DD-RSH-CAM gives tetragonal ordered Mg0.4Cd0.2Zn0.4S [I-4m2] (biaxial ε∥ = -1.5%, (001) plane) a calculated band-gap energy of 4.12 eV.
HISS gives Zr2N2Se [P63/mmc] a calculated band-gap energy of 1.55 eV.
DFT (LDA) predicts that tetragonal AlNaO4Sn [I-4] has a calculated band-gap energy of 2.81 eV.
HSEsol predicts that WCu2 [I4/mmm] (on the lattice of TaCu2) has a calculated band-gap energy of 0.00 eV.
r2SCAN+SOC predicts that B19 nickel titanium [Pmma] has a calculated band-gap energy of 0.00 eV. When TiNi (austenite, Pm-3m) is measured, the band gap is 0 eV (metallic, no gap).
mBJ gives orthorhombic Al2NP [Pmn21] (biaxial ε∥ = +2%, (001) plane) a calculated band-gap energy of 1.08 eV.
r2SCAN+D3(BJ) predicts that monoclinic hafnium tritelluride (HfTe3) [P21/m] has a calculated band-gap energy of 0.00 eV.
DFT-HSE06 gives 211 MAX phase AlCTa2 (biaxial ε∥ = -1%, (11-20) plane) a calculated band-gap energy of 0.00 eV. In experiments on unstrained AlCTa2 (211 MAX phase, P63/mmc), the band gap is 0 eV (a metal, no gap).
HISS gives CdZnTe2 [Pmm2] a calculated band-gap energy of 2.15 eV.
AM05 predicts that tetragonal Co2NiPt [I4/mmm] (biaxial ε∥ = -1%, (100) plane) has a calculated band-gap energy of 0.00 eV.
AM05 gives BiAgSeS [P3m1] (on the lattice of YAgSeS) (remark: doubtful: the gap is so narrow that the bands may be crossed or inverted) a calculated band-gap energy of 0.12 eV.
DFT-HSE06 predicts that rhombohedral AuH2Li [R-3m] (uniaxial strain ∥ [11-20]: -3%) has a calculated band-gap energy of 0.62 eV.